- ZrTeSe4 (C2/m), +1.5% biaxial strain in the (100) plane: HSE06+D3 unit cell dimension a 14.13 Å, b 3.895 Å, unit-cell edge length c 6.882 Å, density 5.349 g/cm³, average nearest-neighbor distance ⟨dNN⟩ 2.719 Å, shortest bond length from Te to its first coordination sphere 2.768 Å
- Cl₃IO₈Rb₄ (Imm2), -2% [010] uniaxial strain: DFT-r2SCAN longest O bond length in the first coordination shell 1.869 Å, ⟨ε⊥⟩ 0.448 %